1. InGaZnO4 (amorphous, low density, 5.53 g/cm³), In atom (bonded to 5 O and 1 H; to 6 O without the defect; 1.95 Å from the defect) at an O vacancy holding one H (charge -1; as H on metal; the missing O was bonded to 2 In and 1 Zn; nearest metals In at 2.0 Å, In at 2.1 Å, Zn at 2.7 Å, Zn at 3.5 Å and In at 3.6 Å): r2SCAN meta-GGA (remark: not checked against measurements; a learned potential made the glass; it may ionize in a larger cell; metals trap two of the electrons, and in HSE06 such forms are almost never as stable as charge +1; without the cell's charged background, about 0.2 eV higher per unit of positive charge; with the core hole its sign may differ) initial-state In 1s binding-energy shift (relative to its element's mean in the defect-free film) 0.37 eV, initial-state In 1s binding-energy shift (relative to the same atom without the defect) 0.51 eV
2. the reaction Si3H8* → SiH3SiHSiH3* + H* on Si-terminated Mo3Si(110): harmonic transition-state theory on rev-vdW-DF2 (remark: this method missed its lab check on barriers; an adsorbate has partly split; it probably has a faster way to split) log10 of the backward rate constant in s⁻¹ (300 °C, per site at unit coverages) 7.9
3. rock-salt zirconium nitride (Fm-3m), C_N-V_N associate, in the lowest form on its migration path: RPBE (remark: a rival form or path lies close; not checked against measurements) lowest principal value of the elastic dipole (positive if it expands the crystal) 3.4 eV, middle principal value of the elastic dipole (positive if it expands the crystal) 3.4 eV, highest principal value of the elastic dipole (positive if it expands the crystal) 3.5 eV
4. carbon (Fd-3m), Si_i, charge -1, 1 unpaired electron, no free-carrier scattering, 1e20 defects/cm³: HSE06 (partly with r²SCAN force constants) + T-matrix and Boltzmann transport (remark: the same calculation in r2SCAN missed its lab check on dopants that give free carriers; leaves out scattering by the defect's spin or reorientation; from a small supercell, whose images affect the defect strongly) mean phonon-defect scattering rate from the force-constant change alone (4 THz) 0.74 ns⁻¹, mean phonon-defect scattering rate from the force-constant change alone (6 THz) 7.2 ns⁻¹, mean phonon-defect scattering rate from the force-constant change alone (8 THz) 210 ns⁻¹, mean phonon-defect scattering rate from the force-constant change alone (12 THz) 52 ns⁻¹, mean phonon-defect scattering rate from the force-constant change alone (16 THz) 160 ns⁻¹, mean phonon-defect scattering rate from the force-constant change alone (24 THz) 130 ns⁻¹
5. transition state of the gas-phase ligand metathesis of TiCl4 with Al(CH3)3 yielding Ti(CH3)Cl3 and Al(CH3)2Cl, singlet path, step 2 of 2: ωB97X-D3(BJ) Al-Cl distance (bond that the reaction forms) 2.18 Å, Al-Cl Mayer bond order (bond that the reaction forms) 0.84
6. EtOH adsorbed on chlorinated rutile TiO2(110), with 2.6 terminal Cl and 2.6 bridging Cl per nm², coverage 0.87 per nm², intact: RPBE-D3//r²SCAN+rVV10 (remark: not checked against measurements; depends on the slab's thickness) adsorption energy (negative if bound) -1.27 eV
7. V_O defect in the interface region of a-HfO2 on a-InGa3Zn2O8, 0.7 Å into the amorphous InGa3Zn2O8 from interface 2, at a site bonded to 1 Ga + 1 Hf + 1 Zn: r2SCAN meta-GGA (remark: one site in one model; not converged with the cell's size; a lower structure may be missing; the same calculation in HSE06 missed its lab check) effective correlation energy U (charge +1) -1.09 eV
8. fcc Cu Σ13 (510)[001] symmetric tilt grain boundary containing H, one solute atom per 0.98 nm²: r2SCAN meta-GGA (remark: this method missed its lab check) segregation energy from an interstitial site in bulk Cu (negative if bound) (most stable site) -0.29 eV
9. indium phosphide (F-43m), in uniaxial strain normal to (110), lateral lattice held: r2SCAN meta-GGA volume change (at 1.2% tensile strain) 1.2 %, volume change (at 3% tensile strain) 3.0 %, volume change (at 6% tensile strain) 6.0 %, volume change (at 9% tensile strain) 9.0 %, volume change (at 12% tensile strain) 12.0 %, volume change (at 15% tensile strain) 15.0 %
10. layered Ruddlesden-Popper perovskite Ba3Hf2O7, stress-free, space group I4/mmm, the ideal Ruddlesden-Popper cell's axes a ≤ b: DFT-LDA (remark: the same calculation in PBEsol on the r2SCAN+rVV10 structure missed its lab check) optical permittivity along a 4.54, optical permittivity along b 4.54, optical permittivity along c 4.61
11. amorphous HfO2 between Pt(111) electrodes, model's 3 Hf atoms bonded to eight O in the amorphous HfO2 in a stack: PBEsol on r²SCAN geometries (remark: atoms' shifts narrowly missed their lab check; one small model of the interface; the stack has a lower, rebuilt form; the shift's zero is unsure by a few tenths of an eV; the frozen core made Hf's shifts 21% too large in test molecules) mean initial-state Hf 4f binding-energy shift (relative to the mean line 3 to 5.5 Å from the metal in the amorphous HfO2) 0.01 eV, lowest initial-state Hf 4f binding-energy shift (relative to the mean line 3 to 5.5 Å from the metal in the amorphous HfO2) -0.33 eV, highest initial-state Hf 4f binding-energy shift (relative to the mean line 3 to 5.5 Å from the metal in the amorphous HfO2) 0.38 eV
12. clean W(110) vs. amorphous SiO2 with 4.1 OH/nm², initial uptake of HfCl4 after the inhibitor 1,3-diisopropylimidazol-2-ylidene (100 Pa; a layer with a one-molecule gap in each cell wherever it stays, which leaves SiO2 with none), precursor at 10 Pa: transition-state theory on rev-vdW-DF2//r²SCAN+rVV10 (no better than guessing on published processes) (remark: this method missed its lab check on sticking probabilities; first steps on ideal surfaces, not a film's selectivity; one patch of a glass that a learned potential made; the slab has a lower form; this approach missed its lab check on selectivity; uptake on SiO2 may be too high; uptake on W(110) may be too high) log10 of the uptake rate on W(110) over that on SiO2 (150 °C) 0.1, log10 of the uptake rate on W(110) over that on SiO2 (250 °C) 0.4, log10 of the uptake rate on W(110) over that on SiO2 (350 °C) 1.0
13. H2SO4-assisted hydrolysis of the Si–O bond in the SiO2 cluster model Si(OSiH3)2(OH)-OSiH3 in aqueous solution, 3 further explicit waters, etchant at 1 mol/L, its parts already together, associative path: ωB97M-V/SMD//B3LYP-D4 (remark: this method missed its lab check) electronic energy of the reactant complex relative to the separated reactants -38.4 kJ/mol, electronic energy of the first transition state relative to the separated reactants (Si-O forms) -4.8 kJ/mol, electronic energy of the first intermediate relative to the separated reactants (adduct) -8.7 kJ/mol, electronic energy of the second transition state relative to the separated reactants (H transfer) 4.0 kJ/mol, electronic energy of the second intermediate relative to the separated reactants (adduct) 0.1 kJ/mol, electronic energy of the third transition state relative to the separated reactants (Si-O breaks and H transfer) 9.5 kJ/mol
14. m-Hf0.5Zr0.5O2 (001) slab in vacuum (P21/c, 6 cation layers), Hf and Zr in alternate planes, with 1 HCl taken up on each face per 27 Å² cell: one-shot HSE06 on r²SCAN+rVV10 orbitals and geometries (remark: not checked against measurements; sensitive to the arrangement of H) change in ionisation energy from the bare film (from the bulk band edge, mean of both faces) 0.12 eV
15. interstitial H in amorphous In-Ga-Zn oxide (In:Ga:Zn = 1:1:2), mean over samples: HSE06 (relaxed in HSE06) + transition-state theory with r²SCAN prefactors (remark: a learned potential made the glass; the activation energy is too high, to judge by measurements) activation energy of the defect's diffusivity (charge +1, 100 to 400 °C) 1.21 eV
16. Sc(CH3CH(CH2)CH3)Cl2* + H* → ScCl2* + CH3CH(CH3)CH3* on the Al/Sc-terminated Al3Sc(111) surface: RPBE//rev-vdW-DF2 (remark: the saddle is only one stage's, and another may be higher; DFT didn't follow the whole path) activation barrier from the separately adsorbed reactants 0.75 eV
17. Ga2O3 in the amorphous state, O atom (of a hydroxyl; neighbours Ga at 2.01 Å (which has 5 O), Ga at 2.07 Å (5 O); H at 0.974 Å; 0.97 Å from the defect) at interstitial H (charge +1; as a hydroxyl; nearest metals Ga at 2.5 Å, Ga at 2.6 Å, Ga at 2.6 Å, Ga at 3.2 Å and Ga at 3.3 Å): LAK with a full core hole on r²SCAN geometries (remark: such values missed their lab check; a learned potential made the glass) shift of the onset of the O K-edge absorption (relative to the same atom without the defect) 1.41 eV, shift of the centroid of the O K-edge absorption (relative to the same atom without the defect) 0.60 eV
18. tungsten mononitride (Pm-3m), Ru_N: optB86b-vdW on r²SCAN geometries (remark: not checked against measurements) solution energy (against bulk Ru and N2) 2.91 eV
19. amorphous Al2O3 with 7.2 OH per nm², tricarbonyl(trimethylenemethane)ruthenium adsorbed on a full inhibitor layer of aniline (bound by aniline + OH* → C6H6N* + H2O; 4.5 per nm²), less one molecule per cell,, 1.11 nm² cell: HSE06-D3(BJ)//r²SCAN+rVV10 (remark: not checked against measurements; one patch of a glass that a learned potential made; the slab has a lower form) molecular adsorption energy (negative if bound) -0.54 eV
20. MoSi2 (I4/mmm), C11b structure, in shear on (110) along [1-11], other stresses relaxed: r2SCAN meta-GGA lowest phonon frequency (over a small supercell's wavevectors without the translations, negative if imaginary, at 21% shear strain) 1.32 THz
21. octafluorocyclobutane adsorbed on Si0.5Ge0.5(100)-(2×1), with one H on each dimer atom, coverage 0.82 per nm², intact: RPBE-D3//r²SCAN+rVV10 (remark: not checked against measurements; one random arrangement of the alloy) adsorption energy (negative if bound) -0.17 eV
22. Ru/o-Hf0.5Zr0.5O2/Ru stack in short circuit ((111)-oriented Pca2_1 film, (0001)-oriented metal), 6 cation planes thick, ordered alloy, hcp Ru strained to fit the film, abrupt single-domain model, polarization counted from cubic fluorite, with 1/2 H added for each outermost cation at its top interface, polarized away from the top interface: r²SCAN+rVV10 (remark: not checked against measurements) out-of-plane polarization in the film's middle as a share of the bulk's 106 %
23. germanium (Fd-3m), interstitial gold at a coherent (111) twin boundary, charge +1, relative to its lowest site in the bulk: r²SCAN (VASP) (remark: not checked against measurements; the reference site may not be converged) site energy (0.0 Å from the fault's middle, beside 6 Ge, the lower of its 2 distinct values) -0.025 eV, site energy (0.0 Å from the fault's middle, beside 6 Ge, the higher of its 2 distinct values) 0.058 eV, site energy (1.6 Å from the fault's middle, beside 6 Ge) -0.122 eV, site energy (3.3 Å from the fault's middle, beside 6 Ge, the lower of its 2 distinct values) -0.036 eV, site energy (3.3 Å from the fault's middle, beside 6 Ge, the higher of its 2 distinct values) -0.030 eV, site energy (4.9 Å from the fault's middle, beside 6 Ge) 0.023 eV
24. YAu (Cmcm), r2SCAN structure, axes a < c < b: HSE06 hybrid DFT product ρλ of resistivity and mean free path (constant mean free path, along a) 13.9 ×10⁻¹⁶ Ω m², product ρλ of resistivity and mean free path (constant mean free path, along b) 18.3 ×10⁻¹⁶ Ω m², product ρλ of resistivity and mean free path (constant mean free path, along c) 15.0 ×10⁻¹⁶ Ω m², product ρλ of resistivity and mean free path (constant mean free path, from the conductivity's mean over directions) 15.5 ×10⁻¹⁶ Ω m²
25. Hacac adsorbed on Si-terminated IrSi(011) (axes b < a < c), Hacac: acetylacetone (enol): rev-vdW-DF2 (remark: this method missed its lab check) adsorption energy (negative if bound) -1.73 eV, formation energy (against CH4(g), H2O(g) and H2(g)) 3.57 eV
26. clean Mo(110), reaction MoO2Cl2 → MoOCl2* + O* at a full inhibitor layer of butanoic acid (bound by nPrCOOH → C4H7O* + O* + ½ H2; 3.9 per nm²), 1.54 nm² cell: r²SCAN+rVV10 (remark: not checked against measurements; a lower path may exist; the inhibitors move aside, over an unknown barrier; the top may be a constrained point on the way into the layer) transition-state energy (relative to the separated reactants) -0.36 eV, shift of the transition-state energy by the inhibitor (inhibited less uninhibited surface, each at its best site) 4.80 eV
27. hydrogen transfer to the surface (Si2H6* → SiH3SiH2* + H*) on Si-terminated C54-TiSi2(111) with an initial Cl adatom density of 10.3 nm⁻², 1.36 nm² cell: optB88-vdW//rev-vdW-DF2 (remark: the same calculation in rev-vdW-DF2 missed its lab check on clean surfaces' barriers; the layer has a lower arrangement that the search missed; the barrier may be too high, as the path starts above the reactants' lowest state; the surface itself rearranges; counts from the reactant's rearranged layer; the top may be too high, as its layer is in a higher form than the reactant's; may include a further rebuilding of the surface) energy of the transition state relative to the gas-phase reactant 1.24 eV
28. the reaction NO* → N* + O* on Al/Ir-terminated IrAl(110): rev-vdW-DF2 N-O distance in the transition state (breaking bond) 1.85 Å, magnitude of the transition state's imaginary frequency (rigid slab) 260 cm-1, net Bader charge on the adsorbate in the transition state -1.88 e, zero-point correction to the forward barrier -0.06 eV
29. indium-doped HfO2 in the polar Pca2_1 phase, In on 12.5% of cation sites with compensating V_O on 3.12% of O sites, stress-free, one quasi-random Hf28In4O62 cell: HSE06 hybrid DFT (remark: not checked against measurements) Hill bulk modulus 200 GPa, Hill shear modulus 98 GPa
30. the aqueous cleavage of the Si-O bond of SiF3-OSiF3 (a cluster model of SiO2) by HF2⁻, 3 further explicit waters, etchant at 1 mol/L, associative path: PBE0-D3(BJ)/SMD//B3LYP-D4 (remark: this method missed its lab check; rough, as its top isn't a saddle; a lower path may exist) Gibbs energy barrier at 25 °C (largest rise from the reactants or any minimum reached first) 60.9 kJ/mol, log10 of the Eyring rate per bond in s⁻¹ (25 °C, 1 mol/L of etchant) 2.1
31. amorphous Si3N4 with 4.3 NH2 and 4.3 NH per nm², reaction [C8H17O3P]H* + MoCl5 → [C8H17O3P]MoCl4* + HCl at a full inhibitor layer of octylphosphonic acid (bound by OctPO3H2 + NH2* → PC8H18O3* + NH3; 4.3 per nm²), 1.16 nm² cell, gas at 10 Pa: transition-state theory on optB88-vdW//r²SCAN+rVV10 (remark: not checked against measurements; from a constrained structure, not a true saddle; its edge-sharing tetrahedra may be unusually reactive; one patch of a glass that a learned potential made; the products lie above the transition state; the slab has a lower form; with estimated vibrations) Arrhenius activation energy of the reaction from the adsorbed state (400 °C) 2.38 eV, log10 of the rate constant of the reaction from the adsorbed state in s⁻¹ (400 °C) -7.1, log10 of the reaction probability per collision (400 °C) -19.4
32. isolated neutral H–Ta atom pair, lowest electronic state found, spin-unrestricted: scalar-relativistic ωB97M-V (remark: unlike r2SCAN's) net number of unpaired spins (1.4 Å apart) 2